- α-GaN, manganese–zinc defect pair (Mn_Ga–Zn_Ga), charge +1, spin 1, about Cs symmetry, nucleus: Ga with 4 N at 1.92 to 2.03 Å, 3.2 Å from the atom with the most spin, mean of 2 alike: HSE06 (remark: the isotropic part lacks core polarization) principal ⁶⁹Ga hyperfine value (smallest in size) 23.4 MHz, principal ⁶⁹Ga hyperfine value (middle in size) 23.7 MHz, principal ⁶⁹Ga hyperfine value (largest in size) 29.1 MHz